DFT results

Formula  Space group  System  Theory  Remark  Result  measured
orthorhombic PtOsO4 (010)  Cmmm  9.7 Å film  GGA-PBE  -  calculated band-gap energy 0.0 eV  -
LaYTaNbO8  C2  -  HSE  -  calculated band-gap energy 5.3 eV  -
CoSi2  -  film, in (111) orientation,, about 12 Å thick, with Ti for the outermost Si  GGA-PBE  -  DOS near E_F (about ±0.2 eV) 0.786 states/eV per atom  -
Sn2S3Se  -  sheet  r2SCAN+D3(BJ)-ATM  -  VBM depth below vacuum 6.5 eV  -
ZrO2  P42/nmc  (100) surface, 7.2 Å film  r²SCAN  -  surface energy per unit area 1.2 J/m^2  ZrO2 (tetragonal, P42/nmc): mean surface energy = 0.9 J/m² (nanostructure, surface enthalpy, nanocrystalline samples, area from XRD crystallite size, oxide melt solution calorimetry)
Al6As5P  Cm  (010) surface, 12.1 Å film  PBE+D3(BJ)  doubtful: it includes the strain energy of another functional's geometry  surface energy per unit area 1.0 J/m^2  -
cubic PtSrSi  P213  substitutional Ca on the Sr site (Ca_Sr), 25% Ca  SCAN  -  DOS near E_F (about ±0.4 eV) 0.241 states/eV per atom  -
monoclinic MoWS2Se2  Cm  free-standing 2D crystal, 2 layers  PET-OMat-S+D3(BJ) (machine-learned potential)  -  energy of cleavage 0.5 J/m^2  -
Sc2InCu3O6  C2/m  -  r²SCAN  -  mixing enthalpy with respect to R-3m ScCuO2 and R-3m InCuO2 19.68 meV per atom  -
monoclinic In2Ag2Se3S  C2  -  SevenNet-0 (machine-learned potential)  -  bulk modulus B 44 GPa  -
orthorhombic Ge2Si5C  Pmm2  neutral C vacancy (V_C), 32-atom cell, from the pure elements  PBE+D3(BJ)  doubtful: it includes the strain energy of another functional's geometry  formation energy E_f 0.8 eV  -
trigonal Si4Ge3Sn  P3m1  neutral native Ge interstitial (Ge_i), 32-atom cell  GGA-PBE  -  largest displacement of a host atom 1.799 Å  -